LAK on r2SCAN geometries gives a Zn atom (neighbours O at 1.90, 1.90 and 2.00 Å; H at 1.63 Å; nearest metal Zn at 2.82 Å; 1.63 Å from the defect) at interstitial H (charge -1; as H on metal; nearest metals Zn at 1.6 Å, Zn at 1.7 Å, Zn at 2.8 Å, Zn at 2.8 Å and Ga at 2.9 Å) in amorphous In-Ga-Zn-O (In:Ga:Zn = 1:3:6) (remark: such values missed their lab check; a learned potential made the glass; usually not the lowest form at this charge; includes a lasting rearrangement of the glass) a zinc-67 quadrupolar coupling C_Q of 8.3 MHz and a quadrupolar asymmetry of 0.81.

HSE06 on r2SCAN geometries predicts that a Zn atom (bonded to 4 O; 2.88 Å from the defect) at interstitial H (charge -1; as a hydroxyl; nearest metals Zn at 2.3 Å, Ga at 2.4 Å, Zn at 2.9 Å, Ga at 2.9 Å and Ga at 3.1 Å) in amorphous Ga-Zn oxide (Ga:Zn = 2:1) (remark: such values missed their lab check; a learned potential made the glass; metals trap two of the electrons; includes a lasting rearrangement of the glass) has a zinc-67 quadrupolar coupling C_Q of -27.1 MHz.

HSE06 on r2SCAN geometries gives a Zn atom (bonded to 3 O and 1 H; to 4 O without the defect; 1.73 Å from the defect) at an O vacancy with one H 3.4 Å away (charge -1; as H on metal; the missing O was bonded to 3 In and 1 Zn; the metals nearest to the vacant site are In at 1.7 Å, Zn at 2.0 Å, Zn at 2.2 Å, Zn at 2.7 Å and Zn at 3.0 Å) in indium zinc oxide (amorphous, 1 In per 3 Zn) (remark: such values missed their lab check; a learned potential made the glass; it may ionize in a larger cell; metals trap two of the electrons, and in HSE06 such forms are almost never as stable as charge +1) a zinc-67 quadrupolar coupling C_Q of 15.5 MHz.

HSE06 on r2SCAN geometries gives a Zn atom (bonded to 4 O; 3.00 Å from the defect) at interstitial H (charge -1; as a hydroxyl; nearest metals Ga at 2.4 Å, Ga at 2.6 Å, Zn at 2.6 Å, Zn at 2.8 Å and Zn at 3.0 Å) in gallium zinc oxide (amorphous, 1 Ga per 2 Zn) (remark: such values missed their lab check; a learned potential made the glass; metals trap two of the electrons, and in HSE06 such forms are almost never as stable as charge +1) a zinc-67 quadrupolar coupling C_Q of 25.3 MHz.

LAK on r2SCAN geometries gives a Zn atom (neighbours O at 1.98, 1.98 and 2.05 Å; H at 1.74 Å; nearest metal Zn at 2.89 Å; 1.74 Å from the defect) at an O vacancy holding one H (charge -1; as H on metal; the missing O was bonded to 1 In and 3 Zn; nearest metals Zn at 1.9 Å, Zn at 2.0 Å, Zn at 2.1 Å, In at 2.6 Å and Zn at 3.1 Å) in indium zinc oxide (amorphous, 1 In per 5 Zn) (remark: such values missed their lab check; a learned potential made the glass; metals trap two of the electrons, and in HSE06 such forms are almost never as stable as charge +1; the sign means little, as η is near 1) a zinc-67 quadrupolar coupling C_Q of -11.6 MHz and a quadrupolar asymmetry of 0.92.

HSE06 on r2SCAN geometries gives a Zn atom (bonded to 4 O; 3.70 Å from the defect) at interstitial H (charge -1; as a hydroxyl; nearest metals Ga at 2.3 Å, Ga at 2.6 Å, Ga at 2.7 Å, Zn at 3.0 Å and Ga at 3.2 Å) in gallium zinc oxide (amorphous, 5 Ga per 1 Zn) (remark: such values missed their lab check; a learned potential made the glass; metals trap two of the electrons; includes a lasting rearrangement of the glass) a zinc-67 quadrupolar coupling C_Q of -20.5 MHz.

LAK on r2SCAN geometries gives a Zn atom (bonded to 4 O at 1.93 to 2.00 Å) in indium zinc oxide (amorphous, 1 In per 2 Zn) (no defects, quench #7) (remark: such values missed their lab check; a learned potential made the glass) a zinc-67 quadrupolar coupling C_Q of 24.1 MHz.

r2SCAN gives a Zn atom (bonded to 4 O; 3.57 Å from the defect) at an O vacancy holding one H (charge +1; as H on metal; the missing O was bonded to 2 In and 2 Zn; nearest metals Zn at 1.9 Å, In at 2.1 Å, In at 2.2 Å, Zn at 2.3 Å and Zn at 3.0 Å) in amorphous In-Zn oxide (In:Zn = 1:1) (remark: such values missed their lab check; a learned potential made the glass) a zinc-67 quadrupolar coupling C_Q of 21.2 MHz and a quadrupolar asymmetry of 0.30.

LAK on r2SCAN geometries predicts that a Zn atom (bonded to 4 O; 3.71 Å from the defect) at an O vacancy (charge 0; the missing O was bonded to 1 In and 2 Zn; nearest metals Zn at 1.7 Å, In at 1.8 Å, Zn at 2.4 Å, In at 3.5 Å and In at 3.5 Å) in indium zinc oxide (amorphous, 2 In per 1 Zn) (remark: such values missed their lab check; a learned potential made the glass; includes a lasting rearrangement of the glass) has a zinc-67 quadrupolar coupling C_Q of 15.3 MHz.

r2SCAN gives a Zn atom (neighbours O at 1.93, 1.99, 2.01 and 2.05 Å; nearest metal Zn at 3.16 Å; 2.34 Å from the defect) at interstitial H (charge +1; as a hydroxyl; nearest metals Zn at 2.3 Å, Ga at 2.6 Å, Ga at 2.6 Å, Zn at 2.6 Å and Zn at 2.7 Å) in gallium zinc oxide (amorphous, 1 Ga per 1 Zn) (remark: such values missed their lab check; a learned potential made the glass; the sign means little, as η is near 1) a zinc-67 quadrupolar coupling C_Q of 12.3 MHz and a quadrupolar asymmetry of 0.86.

HSE06 on r2SCAN geometries gives a Zn atom (bonded to 4 O; 3.58 Å from the defect) at interstitial H (charge -1; as a hydroxyl; nearest metals Zn at 2.4 Å, Zn at 2.4 Å, Zn at 2.4 Å, Ga at 2.6 Å and In at 2.7 Å) in amorphous In-Ga-Zn oxide (In:Ga:Zn = 5:1:6) (remark: such values missed their lab check; a learned potential made the glass; it may ionize in a larger cell; metals trap two of the electrons, and in HSE06 such forms are almost never as stable as charge +1; includes a lasting rearrangement of the glass) a zinc-67 quadrupolar coupling C_Q of 16.9 MHz.

HSE06 on r2SCAN geometries gives a Zn atom (bonded to 4 O; 3.90 Å from the defect) at an O vacancy (charge +2; the missing O was bonded to 4 Zn; nearest metals Zn at 2.1 Å, Zn at 2.6 Å, Zn at 2.7 Å, Zn at 2.8 Å and Zn at 3.4 Å) in amorphous Ga-Zn oxide (Ga:Zn = 1:5) (remark: such values missed their lab check; a learned potential made the glass; the sign means little, as η is near 1) a zinc-67 quadrupolar coupling C_Q of -24.4 MHz.

LAK on r2SCAN geometries gives a Zn atom (bonded to 4 O; 3.93 Å from the defect) at interstitial H (charge +1; as a hydroxyl; nearest metals Zn at 2.4 Å, Zn at 2.5 Å, Zn at 2.5 Å, Zn at 2.7 Å and In at 3.2 Å) in amorphous In-Ga-Zn oxide (In:Ga:Zn = 1:1:4) (remark: such values missed their lab check; a learned potential made the glass) a zinc-67 quadrupolar coupling C_Q of 25.5 MHz.

r2SCAN with semicore states predicts that a Zn atom (bonded to 5 O at 1.94 to 2.25 Å) in indium zinc oxide (amorphous, 5 In per 1 Zn) (no defects, quench #5) (remark: such values missed their lab check; a learned potential made the glass) has a zinc-67 quadrupolar coupling C_Q of -22.0 MHz.

r2SCAN predicts that a Zn atom (bonded to 4 O; 2.49 Å from the defect) at interstitial H (charge +1; as a hydroxyl; nearest metals Ga at 2.4 Å, Zn at 2.5 Å, In at 2.6 Å, In at 3.1 Å and Zn at 3.1 Å) in a-InGaZnO₄ obtained at a quenching rate of 3 K ps⁻¹ (remark: such values missed their lab check; a learned potential made the glass) has a zinc-67 quadrupolar coupling C_Q of -32.3 MHz and a quadrupolar asymmetry of 0.12.

HSE06 on r2SCAN geometries predicts that a Zn atom (bonded to 5 O; 3.45 Å from the defect) at an O vacancy (charge 0; the missing O was bonded to 2 In and 2 Zn; nearest metals Zn at 1.5 Å, In at 1.9 Å, In at 2.0 Å, Zn at 2.9 Å and Zn at 3.5 Å) in amorphous In-Ga-Zn-O (In:Ga:Zn = 5:1:3) (remark: such values missed their lab check; a learned potential made the glass; the structure isn't a minimum in HSE06) has a zinc-67 quadrupolar coupling C_Q of -12.0 MHz.

r2SCAN predicts that a Zn atom (bonded to 4 O and 1 H; to 4 O without the defect; 1.97 Å from the defect) at an O vacancy with one H 2.2 Å away (charge -1; as H on metal; the missing O was bonded to 1 Ga and 2 Zn; the metals nearest to the vacant site are In at 1.6 Å, In at 1.8 Å, Ga at 2.5 Å, Zn at 2.6 Å and Zn at 3.2 Å) in amorphous In-Ga-Zn-O (In:Ga:Zn = 2:1:3) (remark: such values missed their lab check; a learned potential made the glass; the structure isn't a minimum in HSE06; metals trap two of the electrons, and in HSE06 such forms are almost never as stable as charge +1; includes a lasting rearrangement of the glass) has a zinc-67 quadrupolar coupling C_Q of 14.1 MHz and a quadrupolar asymmetry of 0.12.

r2SCAN predicts that a Zn atom (bonded to 5 O; 3.49 Å from the defect) at interstitial H (charge -1; as a hydroxyl; nearest metals Ga at 2.6 Å, Ga at 2.6 Å, Ga at 2.8 Å, Ga at 3.4 Å and Zn at 3.4 Å) in amorphous In-Ga-Zn-O (In:Ga:Zn = 2:3:1) (remark: such values missed their lab check; a learned potential made the glass; it may ionize in a larger cell; metals trap two of the electrons, and in HSE06 such forms are almost never as stable as charge +1) has a zinc-67 quadrupolar coupling C_Q of 23.6 MHz and a quadrupolar asymmetry of 0.50.

HSE06 on r2SCAN geometries gives a Zn atom (bonded to 4 O; 3.55 Å from the defect) at an O vacancy holding one H (charge +1; as H on metal; the missing O was bonded to 3 Ga; nearest metals Ga at 1.8 Å, Ga at 1.8 Å, Ga at 3.3 Å, Ga at 3.4 Å and Ga at 3.4 Å) in amorphous In-Ga-Zn oxide (In:Ga:Zn = 1:3:2) (remark: such values missed their lab check; a learned potential made the glass) a zinc-67 quadrupolar coupling C_Q of 13.4 MHz.

LAK on r2SCAN geometries gives a Zn atom (bonded to 5 O at 1.91 to 2.22 Å) in amorphous In-Ga-Zn-O (In:Ga:Zn = 1:4:1) (no defects, quench #5) (remark: such values missed their lab check; a learned potential made the glass) a zinc-67 quadrupolar coupling C_Q of -14.9 MHz.

HSE06 on r2SCAN geometries gives a Zn atom (bonded to 4 O; to 5 O without the defect; 3.11 Å from the defect) at interstitial H (charge -1; as a hydroxyl; nearest metals Ga at 2.3 Å, Zn at 2.4 Å, In at 2.9 Å, Zn at 3.1 Å and In at 3.3 Å) in amorphous In-Ga-Zn oxide (In:Ga:Zn = 2:1:2) (remark: such values missed their lab check; a learned potential made the glass; the structure isn't a minimum in HSE06; metals trap two of the electrons, and in HSE06 such forms are almost never as stable as charge +1; includes a lasting rearrangement of the glass) a zinc-67 quadrupolar coupling C_Q of 21.5 MHz.